Crystal	Space group	System	Functional	Remark	Result
orthorhombic WO3	P212121	substitutional F on the O site (site 3 of 3), 1 of 24 replaced	MS0	doubtful: it includes the strain energy of another functional's geometry	substitution energy E_sub -0.94 eV
monoclinic ordered Sn0.25Ge0.1875Si0.5625	Pm	substitutional In on the Sn site (next to 2 Si and 2 Sn), 1 of 8 replaced	HSE06 hybrid DFT	doubtful: it includes the strain energy of another functional's geometry	substitution energy E_sub 0.58 eV
Cu3Au-type PtCu3	-	substitutional Co on the Pt site, 1 of 8 replaced	HSE06 hybrid DFT	doubtful: it includes the strain energy of another functional's geometry	substitution energy E_sub 0.59 eV
tetragonal TiCuSb	I4/mmm	(0 0 1)-oriented surface, t_film = 13.4 Å	SG4	-	work function 3.64 eV